## SiO₂/4H-SiC(1-100), Si dangling bond (backed by three C) (charge +1; 0.6 Å into the 4H-SiC from the interface; nearest its centre are Si at 0.0 Å, C at 1.8 Å and C at 1.8 Å) in a stack
PBEsol on HSE06 geometries results
remark: atoms' shifts narrowly missed their lab check; one small model of the interface
defect-induced initial-state Si 2p core-level shift for one atom 3.2 Å from the defect center: 0.71 eV
average initial-state C 1s BE shift due to the defect for 3 atoms 3.3 Å from its center: 0.55 eV
defect-induced initial-state O 1s core-level shift for one atom 3.5 Å from the defect center: 0.52 eV